Simulation summary

* Li₃KF₄ (Pm3̄m): DFT (LDA) (remark: doubtful: the cell and its end members may not have kept one structure) LiF–KF mixing energy (Fm3̄m endmembers as reference) 334.2 meV/atom